We ran r²SCAN+D3(BJ) on BBrH₅N (space group Cmc2₁) and found that its median energy of the optical transitions is 10.03 eV. When CdMgTe₂ (space group Amm2) (ε = +3% along [010], all other strain components zero) is calculated with PBEsol, the median energy of the optical transitions is 4.397 eV, the energy relative to the unstrained cell is 2.564 meV/atom and the uniaxial stress, positive in tension is 0.899 GPa. When Ga₂GeO₅ (space group Cmcm) is calculated with r2SCAN, the median energy of the optical transitions is 10.81 eV. We ran PBEsol on AgVO3 (space group R-3) and found that its median energy of the optical transitions is 3.147 eV. When PbZn5S4Te2 (space group R3) is calculated with r2SCAN, the median energy of the optical transitions is 5.334 eV. We ran Hartree-Fock on CaNbO₆V (space group P1̄) (P1̄ ordering, 33% unlike pairs) and found that its median energy of the optical transitions is 18.12 eV. We ran MGGAC on SSe₇Sn₃Ti (space group Pm) (remark: doubtful: so small a gap may close between the k-points) and found that its median energy of the optical transitions is 4.300 eV. When AuClS₂ (space group C222₁) (+1% [100] uniaxial strain) is calculated with r²SCAN+D3(BJ), the median energy of the optical transitions is 2.464 eV, the energy relative to the unstrained cell is 0.799 meV/atom and the uniaxial stress, positive in tension is 1.123 GPa. We ran TASK on ScAgS2O8 (space group C2/m) and found that its median energy of the optical transitions is 12.98 eV. We ran r2SCAN on MgPb₃S₂SeTe (space group I4mm) (ε = +1.6% along [110], all other strain components zero) and found that its median energy of the optical transitions is 3.272 eV, its energy relative to the unstrained cell is 1.725 meV/atom and its uniaxial stress, positive in tension is 1.255 GPa. We ran r2SCAN on Al₄AsGa₂P₅ (space group P3m1) ((0001)-plane biaxial strain: -4.5%) and found that its median energy of the optical transitions is 5.252 eV, its energy relative to the unstrained cell is 57.32 meV/atom and its mean in-plane stress, positive in tension is -10.36 GPa. We ran rev-vdW-DF2 on silicon diselenide (space group Ibam) (at a pressure of 4 GPa) and found that its median energy of the optical transitions is 5.229 eV. When BCuSSe (space group Cc) (ε_biax = +1.6% in the (100) plane, all other strains zero) is calculated with r2SCAN, the median energy of the optical transitions is 5.360 eV, the energy relative to the unstrained cell is 6.081 meV/atom and the mean in-plane stress, positive in tension is 3.967 GPa. When BaO₂Sn (space group Pmmn) is calculated with mBEEF, the median energy of the optical transitions is 5.889 eV. We ran r2SCAN on AcBa₂Br₂LaO₄ (space group Amm2) and found that its median energy of the optical transitions is 8.569 eV. We ran SCAN on beta-SnS (space group Cmcm) and found that its median energy of the optical transitions is 2.779 eV. We ran HSE06+BSE on potassium niobate (space group Pm3̄m) (+3% [001] uniaxial strain) and found that its median energy of the optical transitions is 5.102 eV. We ran r2SCAN on Cd₂S₃SeSn₂ (space group Pmm2) (lattice parameters set to Pb₂Cd₂S₃Se values) and found that its median energy of the optical transitions is 4.289 eV. When Cs₂O₄PTl (space group Imm2) is calculated with r2SCAN, the median energy of the optical transitions is 10.42 eV. We ran r2SCAN on Ge₂N₄Si (space group I4̄2d) (+2% [001] uniaxial strain) and found that its median energy of the optical transitions is 9.300 eV, its energy relative to the unstrained cell is 2.659 meV/atom and its uniaxial stress, positive in tension is 4.162 GPa. We ran SCAN+rVV10 on gallium vanadate (space group P2/c) and found that its median energy of the optical transitions is 4.738 eV. We ran r2SCAN on AlIn₄P₄Sb (space group Imm2) (at a pressure of 2 GPa) and found that its median energy of the optical transitions is 4.383 eV. When Ba₂GeO₆Ti (space group P4/mmm) (lattice parameters set to Ba₂ZrGeO₆ values) is calculated with MS1, the median energy of the optical transitions is 6.697 eV. When 2H-copper aluminum oxide is calculated with PBEsol, the median energy of the optical transitions is 4.462 eV.